Simulation summary

At the PBEsol level, cadmium hexafluorozirconate (P3̄1c) ((0001) biaxial strain, ε = -0.5%) shows a computed lowest direct bandgap of 5.891 eV.
According to MS1, SiGeS₄ (I4̄) has a computed lowest direct bandgap of 3.262 eV.
At the rSCAN level, scheelite-type potassium tetraoxotechnetate(VII) ((001) biaxial strain, ε = +1.6%) shows a computed lowest direct bandgap of 3.723 eV.
At the HSE06+D3 level, C₁₄H₂₄Si₂ (C2/m) shows a computed lowest direct bandgap of 5.782 eV and a harmonic mean of the directional hole effective masses of 2.965 m₀.
According to HSE06+D3(BJ), SNF (P4̄2₁c) (under 1 GPa pressure) has a computed lowest direct bandgap of 5.026 eV.
At the HSE06 level, Ca2CdPSb (Cmc21) (+0.5% uniaxial strain along [100]) shows a computed lowest direct bandgap of 1.415 eV.
According to TASK, Sr₂ZrTiO₆ (P4/mmm) has a computed lowest direct bandgap of 2.972 eV.
At the HSE06+D3(BJ) level, C₁₆H₁₂N₂O₈PtS₄ (P1̄) (remark: doubtful: the cell isn't fully relaxed) shows a computed lowest direct bandgap of 2.137 eV and a harmonic mean of the directional hole effective masses of 7.592 m₀.
According to r2SCAN, YScOS₂ (P4/nmm) (at the lattice parameters of LaScOS₂) has a computed lowest direct bandgap of 0.712 eV.
According to revM06, C₂H₆Zn (P2₁/c) has a computed lowest direct bandgap of 7.160 eV.
At the r2SCAN level, SrPtH₄ (Immm) (under +2.25% shear between [001] and [100]) shows a computed lowest direct bandgap of 2.326 eV.
At the HSE06 level, NaLi₂YP₂ (P3̄m1) (at the lattice parameters of NaLi₂AcP₂) shows a computed lowest direct bandgap of 2.071 eV.